First-principles data

Task: estimate the r2SCAN result for SrAg2VS4 (space group I222).
Answer: K0 50 GPa

Task: estimate the r2SCAN+rVV10 result for C5H11Cl2NO2PtS (space group P1).
Answer: average QTAIM atomic volume of N 10.2 Å3, average QTAIM atomic volume of H 5.1 Å3, average QTAIM atomic volume of Pt 20.8 Å3, average QTAIM atomic volume of C 8.0 Å3, average QTAIM atomic volume of O 17.5 Å3 and average QTAIM atomic volume of S 18.2 Å3

Q: What does r2SCAN give for AsMg3Pd4 (space group R-3m)?
A: The dip position in the reflection spectrum is 460 nm and the dip reflectance is 43 %.

Task: estimate the r2SCAN shifted to the HSE06 gap result for CaLa2O6Sn (space group R3).
Answer: photon energy hν at the 1 per micron onset of direct absorption 5.83 eV, calculated absorption threshold measured from the band-gap energy 0.29 eV, photon energy hν at the 10 per micron onset of direct absorption 6.11 eV, optical absorption coefficient for vertical transitions at a wavelength of 589 nm 0.00 per μm and photovoltaic efficiency limit of a 0.5 μm film from direct optical transitions 0.0 %